Simulation summary

We ran r2SCAN on nitrogen in an interstitial position (N_i) in AlC3Ti4 [P6_3/mmc] and found that its binding energy of one added N atom is 1.49 eV, its volume that one added N atom takes up is 0.4 Å³ and its change of the cell's net moment with one N atom added is 0.00 μB.
We ran r2SCAN on B2FeMn2 [P4/mbm] and found that its density is 6.96 g/cm³, its energy above competing phases is 37 meV/atom, its cohesive energy is 5.04 eV/atom and its states at Fermi level is 0.52 per eV per atom.
We ran the study of a defect (r²SCAN, against HSE06's band edges) on chromium replacing silicon (Cr_Si) in O6Si2Ti [C2/c] and found that its defect's formation energy in mid-gap, under the growth that favours it is 1.10 eV and its defect's formation energy in mid-gap on its cheapest site, under the growth that favours it is 1.10 eV.
When Si2Te [P-1] is calculated with r²SCAN+D4, the density is 3.96 g/cm³ and the energy above competing phases is 264 meV/atom.
When Ca4N2S [Pnma] is calculated with r2SCAN, the density is 2.82 g/cm³, the energy above competing phases is -37 meV/atom and the cohesive energy is 4.40 eV/atom.
We ran r2SCAN on a (31-3) slab of Co13Fe2 [C2/m] and found that its work function is 4.87 eV.
We ran r²SCAN+rVV10 on Ge2MnSe4 [P2_1/m] and found that its shear modulus is 15 GPa and its Young's modulus is 40 GPa.
When GeO8P2Sr [C2/c] is calculated with r2SCAN, the net moment is 0.00 μB/atom.
When C49 hafnium digermanide is calculated with r2SCAN, the bulk modulus is 122 GPa.
We ran r²SCAN+rVV10 on Cd2Sn2SbAs3 [C2] and found that its volume is 29.5 Å³/atom.
When O8SnTiZr2 [P2] is calculated with HSE06, the theoretical least direct gap is 4.68 eV and the theoretical band gap with spin-orbit coupling is 4.61 eV.
When Al2SeTe2 [Cc] (elements: metals) is calculated with r2SCAN, the energy of the cheapest swap of two unlike atoms is 4.70 eV.